Calculated properties

crystal	space group	system	method	remark	result
Cu3PTe4	#121	-	MACE-MPA-0 (machine-learned potential)	-	formation energy -0.04 eV per atom
ScInAlN3	#8	Cm ordering, 29% unlike pairs	r²SCAN+rVV10	doubtful: it includes the strain energy of another functional's geometry	energy relative to the Cc ordering -1.570 meV per atom
KBiO3	#167	-	GGA-PBE	-	volumetric mass density 6.369 g cm⁻³; ⟨dNN⟩ 2.264 Å; unit-cell parameter a 6.056 Å; c 14.59 Å; average K-site bond length (3 nearest neighbors) 2.712 Å
hcp Cd	P63/mmc	-4.5% biaxial strain in the (0001) plane	AM05	doubtful	N(E) within ~0.2 eV of EF 0.211 states/eV per atom; average Fermi velocity 14.98 10⁵ m/s; E_strained − E_unstrained 65.68 meV per atom
M'-type YTaO4	-	-	GGA-PBEsol	-	effective mass of electrons 1.67 m_e
TaMo2W4Al	P4/mmm	-	SCAN	-	N(E) within ~0.2 eV of EF 0.735 states/eV per atom
Nb2W3C2N3	#6	-	LDA	-	volume 10.2 Å³/atom
PdNiSi2	#31	uniaxial [001] strain of +1%	GGA-PBEsol	-	unit-cell parameter a 3.366 Å; b-axis length 5.364 Å; c 5.883 Å; volumetric mass density 6.919 g cm⁻³; ⟨dNN⟩ 2.335 Å; distance from palladium to the closest atom in its first coordination shell 2.332 Å